PBEsol run on wz-AlN:Mg,Ti with 16.7% Mg and 16.7% Ti as percentages of all cation sites, (0001) film, biaxial strain ε = +3%, one quasi-random cation arrangement in an Al32Mg8Ti8N48 cell (remark: not checked against measurements) finished: √(C33^D/ρ) = 8.08 km/s
HSE06 on r²SCAN geometries run on AlN (P63mc), interstitial He atom at the (10-10) inversion domain boundary (IDB* structure), in the q = 0 charge state (remark: not checked against measurements) finished: E_seg at the most favorable fault site, negative for attraction to the fault = -0.302 eV
RPBE on rescaled r²SCAN geometries run on AlIr (Pm-3m), freestanding 0.43-nm-thick (111)-oriented thin film, 5 atomic planes, both outermost planes Al, [1-21] transport at 300 K (remark: not checked against measurements) finished: ballistic electrical conductance per unit width with a rigid -0.2 eV shift of the Fermi level = 5.02 G₀/nm, ballistic electrical conductance per unit width with a rigid -0.1 eV shift of the Fermi level = 4.75 G₀/nm, ballistic electrical conductance per unit width with a rigid +0.1 eV shift of the Fermi level = 3.13 G₀/nm, ballistic electrical conductance per unit width with a rigid +0.2 eV shift of the Fermi level = 2.97 G₀/nm
non-spin-polarized r²SCAN+rVV10//rev-vdW-DF2 in VASP run on breakdown of COH already adsorbed on rhodium (111) into OH* and adsorbed C (remark: the same calculation in rev-vdW-DF2 missed its lab check; these minima needn't be the lowest) finished: forward activation energy from the local minimum immediately preceding the transition state = 1.693 eV, reverse barrier from the local minimum just after the transition state = 1.104 eV